compound, space group, theory, resistivity times mean free path along worst axis [×10⁻¹⁶ Ω m²]
MgNiAl4, No. 63, r2SCAN, 21.1
Ba2SrCaPt, P4/mmm, r2SCAN, 31.8
SrLaPd2In4, Amm2, r2SCAN, 21.0
Y4Ge2SeS, P2/m, r2SCAN, 80.2